Simulation summary

r²SCAN+U gives the (101) facet of Ni$_2$FeO$_2$(BO$_3$) (Pbam) a surface energy γ of 1.32 J/m².
r²SCAN+rVV10 gives In$_2$SbTe (P4/mmm) a crystal elongation from the Wulff construction of 1.02, an ECS flatness of 1, a Wulff-averaged surface energy of 0.449 J/m², a nanoparticle formation energy (size 5 nm) of -0.142 eV per atom and an ECS sphericity of 0.87.
r2SCAN gives the (101) facet of PmBi$_2$ intermetallic (Pnma) a surface energy γ of 0.51 J/m².
HSE06 predicts that Sr$_7$Ag$_8$Sn(AsO$_4$)$_8$ (P1) has a density of 5.29 g/cm³ and an energy relative to competing phases of 53 meV per atom.
r²SCANh predicts that MgSnP2 (I-42d) has a computed E$_g$^dir of 2.29 eV, a computed E$_g$^SOC of 2.28 eV, a density of 3.42 g/cm³ and an energy relative to competing phases of -10 meV per atom.
r²SCAN+rVV10 predicts that Fe$_3$Co intermetallic (P4/mmm) has a magnetic moment of 2.43 Bohr magnetons per atom. In the lab, Fe3Co (phase not stated) shows a saturation moment per atom of 2.5 μB (approximate peak value of Fe-Co alloys near this composition).
r²SCAN+rVV10 predicts that the bismuth scandium telluride BiSc$_6$Te$_5$ (C2/m) has a formation enthalpy of -1.22 eV per atom.
r²SCAN+U+rVV10 predicts that the (001) surface of Sr2MgTeO6 (I4/m) has a surface energy γ of 1.69 J/m².
the study of a defect (r²SCAN, against HSE06's band edges) gives O$_{\mathrm{i}}$ in copper tin sulfide Cu$_4$Sn$_7$S$_{16}$ (R3m) a defect formation energy E$_f$ (E$_F$ at midgap, most favorable chemical potentials) of 1.76 eV and an interstitial E$_f$ at E$_F$ = E$_g$/2 (elemental chemical potential) of -0.80 eV.
HSE06 predicts that KGe3As3 (Pnma) has a computed bandgap energy of 1.51 eV.
r2SCAN predicts that Li$_2$GeVO$_5$ (P4/nmm) has a computed E$_g$^dir of 1.56 eV and a computed E$_g$^SOC of 1.49 eV.
r2SCAN gives the uranium iridium germanide UIrGe$_2$ (Immm) a largest atom-resolved magnetic moment of 2.44 μ_B, a μ_0M_s of 0.00 T, an absolute spin polarisation at the Fermi level of 0.00 % and a min(E$_{non}$-FM) − E$_{FM}$ of -42 meV per magnetic atom.
r2SCAN gives Sr5Bi2O2 (P4/mmm) a magnetic moment of 0.00 Bohr magnetons per atom.
the study of adsorption in HSE06 (starting from r²SCAN's structures) gives the (001) facet of Mo$_5$GeB$_2$ (I4/mcm) a CO adsorption energy (HSE06) of -2.468 eV.
r2SCAN predicts that KMg$_4$(PO$_4$)$_3$ (P-1) has a magnetic moment of 0.00 Bohr magnetons per atom.
HSE06 predicts that the lutetium zirconium oxide Lu$_4$Zr$_3$O$_{12}$ (P-1) has a computed bandgap energy of 5.83 eV.
r2SCAN predicts that ordered Sr$_{0.75}$Ca$_{0.25}$TiO$_3$ (Pm) has a formation enthalpy of -3.44 eV per atom.
HSE06 predicts that ordered Ba$_{0.125}$Sr$_{0.875}$Bi$_2$O$_6$ (P-31m) has a formation enthalpy of -1.31 eV per atom.
r2SCAN predicts that the dysprosium scandium antimonide DyScSb (P4/nmm) has a formation enthalpy of -1.00 eV per atom.
r2SCAN predicts that Li2PtIn (F-43m) has a mean atomic volume of 15.8 Å³/atom.
r²SCAN+rVV10 gives the (110) facet of thallium lead selenide TlPb$_3$Se$_4$ (Cmmm) a surface energy γ of 0.41 J/m².
HSE06 gives TeOF$_2$ (P2$_1$) a computed bandgap energy of 5.69 eV.
r²SCAN+rVV10 gives the (001) surface of GaPSe4 (P-42c) an ionization energy of 5.95 eV.
r²SCANh gives TiSn2O4 (P42/mbc) a magnetic moment of 0.00 Bohr magnetons per atom.